Simulation summary

crystal & symmetry & functional & remark & top zone-centre optical mode [cm-1] \\
\hline
Zn2HgSTe2 & P3m1 & Stillinger-Weber (force field) & without LO-TO splitting & 402 \\
InLiB$_2$C$_2$ & P$\bar{3}$m1, No. 164 & PET-OMat-S (machine-learned potential) & without LO-TO splitting & 944 \\